Compound  Space group  Case  Functional  Remark  Result
Y3BiO4Se2  Amm2  +0.5% biaxial strain in the (010) plane  r2SCAN  -  volume per atom 18.0 A^3/atom
tetragonal intermetallic NiGaZn2  P4/mmm, tetragonal  under biaxial strain of +1.5% in the (001) plane  PBE  -  (001) out-of-plane strain -2.387 %
trigonal TiO2 (titanium oxide)  P3221, trigonal  under biaxial strain of +1.6% in the (0001) plane  PET-OMAD-S (machine-learned potential)  -  ΔE vs. the undeformed cell 1.969 meV per atom; average in-plane stress (σxx + σyy)/2 (tensile > 0) 1.061 GPa
trigonal Bi5 Sb1 Te6  P3m1, trigonal  -  PET-OMat-S (machine-learned potential)  doubtful: it includes the strain energy of another functional's geometry  enthalpy of formation -0.17 eV per atom